Simulation summary

When the bond-breaking step HCHO* → CH2* + oxygen adatom on iridium (111) with a preadsorbed CH2CHCH2 density of 2.9 nm⁻² (1.03 nm² surface supercell) is calculated with harmonic transition-state theory on rev-vdW-DF2 (remark: this method missed its lab check on clean surfaces' barriers), the log10 of the forward rate constant in s⁻¹ at 200 °C is 2.3, the log10 of the forward rate constant in s⁻¹ at 300 °C is 4.2, the log10 of the forward rate constant in s⁻¹ at 400 °C is 5.5 and the log10 of the reverse reaction rate per site in s⁻¹ at unit coverages and 300 °C is 1.7. We ran HSE06 on r²SCAN geometries on an O atom (bonded to 1 In and 3 Zn; to 1 In and 4 Zn without the defect; 3.05 Å from the defect) at an O vacancy holding one H (charge +1; as H on metal; the missing O was bonded to 1 In and 3 Zn; nearest metals In at 1.8 Å, Zn at 2.1 Å, Zn at 2.2 Å, Zn at 2.2 Å and In at 3.3 Å) in amorphous InZnO_x (In/Zn = 1/3) (remark: such values missed their lab check; a learned potential made the glass) and found that its ¹⁷O C_Q is 3.08 MHz. When an O atom (bonded to 1 In and 3 Zn; 3.08 Å from the defect) at an O vacancy holding one H (charge -1; as H on metal; the missing O was bonded to 1 In and 2 Zn; nearest metals Zn at 1.8 Å, In at 2.4 Å, Zn at 2.4 Å, In at 3.4 Å and Zn at 3.7 Å) in amorphous InZnO_x (In/Zn = 1/1) is calculated with LAK on r²SCAN geometries (remark: such values missed their lab check; a learned potential made the glass; it may ionize in a larger cell; metals trap two of the electrons, and in HSE06 such forms are almost never as stable as charge +1), the ¹⁷O C_Q is -2.34 MHz. When Mo diffusion by exchange with a vacancy in hafnium diboride (HfB2) [P6/mmm] (substituting for Hf, as a complex with a vacant Hf site) is calculated with RPBE on r²SCAN geometries (remark: not checked against measurements; may not be converged with the cell's size), the solute–vacancy binding energy (positive = attractive) is 0.55 eV. When SiH3Cl* → SiH3* + Cl* on Si-terminated Mo3Si(110) with 8.9 Cl nm⁻² preadsorbed (1.35 nm² surface supercell) is calculated with r²SCAN+rVV10//rev-vdW-DF2 (remark: the same calculation in rev-vdW-DF2 missed its lab check on clean surfaces' barriers; the saddle has no imaginary mode on a rigid slab; the layer rearranges into a higher form than its reference, and a lower one may exist; DFT didn't follow the whole path; it binds differently on the clean surface), the E_TS(covered) − E_TS(clean), both relative to the gas phase is 3.95 eV. When a Si atom (bonded to 4 H, and to O of the surface) of intact adsorbed SiH4 on bare monoclinic-phase ZrO2 (-111) substrate (at a coverage of 0.75/nm²) is calculated with r²SCAN on r²SCAN+rVV10 geometries (remark: at best metastable, as a reacted form is lower), the Bader effective charge of silicon in the ground state is 2.78 e, the final-state Bader charge of Si, including the core-hole charge is 2.06 e and the adsorbate Bader electron gain in the core-hole state (overstates charge transfer) is 0.40. We ran ωB97X-D3(BJ) on an intermediate in the gas-phase ligand-exchange reaction YCl3 + Al(C2H5)3 → Y(C2H5)Cl2 + Al(C2H5)2Cl (total spin 0, having both the existing and the new bonds) and found that its S − S(separated reactants) at 298 K and 1 bar is -200.7 J/(mol K), its length of the extra yttrium-carbon bond connecting the two reaction partners is 2.78 Å, its Mayer bond order of the extra yttrium–carbon bond connecting the two reactant fragments is 0.18 and its Hirshfeld charge of the first reactant fragment is -0.14 e. When a Cd dopant on a Ge site in rutile germanium(IV) oxide (charge -1, spin 1/2, about D2h symmetry, nucleus: Ge with 6 O at 1.79 to 1.93 Å, 3.48 Å from the atom with the most spin, mean of 4 alike) is calculated with PBEsol on HSE06 geometries, the e²qQ/h of ⁷³Ge is 37.9 MHz and the integrated spin magnetization in the atom's Voronoi volume is 0.000 electrons. We ran a mean-field microkinetic model on rev-vdW-DF2 (worse than guessing on published processes) on thermal ALD of Ni on Ni(111) from NiCl2, then H2O (doses: 10 Pa for 2 s then 100 Pa for 10 s, with 5 s purges) (remark: this model missed its lab check; growth may be false or begin too cold, as the functionals may put it too far downhill; may miss an oxide, with no Hubbard U; unlimited, CVD-like growth from an endless supply of gas, with solid NiO favoured) and found that its net Ni atom uptake per ALD cycle at 400 °C is 0.53 atoms/nm². We ran ωB97M-V//ωB97X-D3(BJ) on gaseous TiCl3(dmp) (name: trichloro(3-dimethylaminopropyl)titanium) and found that its E(anion//anion) − E(anion//neutral) is -0.48 eV. We ran r²SCAN+rVV10 on an N atom (bonded to 2 C and Si, and to Hf of the surface) of intact adsorbed SiMe2(NMe2)2 on fluorinated m-HfO2(001) with 7.6 bridging F/nm² (at a coverage of 0.95/nm²) (remark: one of several forms of this termination; the surface is metastable, as it has a lower form) and found that its bond distance R(N–C) is 1.49 Å, its bond distance R(N–Si) is 1.85 Å, its adsorbate–surface N–Hf bond length is 2.50 Å and its vertical distance above the highest heavy atom of the adsorbate-free surface is 1.5 Å. We ran DFT (r2SCAN) on a Ge dopant on an In site next to a C dopant on an O site in bixbyite diindium trioxide [Ia-3] (energetically preferred configuration in each charge state) (remark: not checked against measurements) and found that its lowest principal value of the elastic dipole tensor for q = +3, E_F = E_VBM (positive = expansive) is 0.8 eV, its intermediate principal double-force moment of the defect (elastic dipole, positive = expansive), charge +3, Fermi level at the top of the valence band is 13.0 eV and its largest eigenvalue of the defect force-dipole tensor at charge +3, with the Fermi level at the valence band edge (positive when the defect expands the lattice) is 19.0 eV.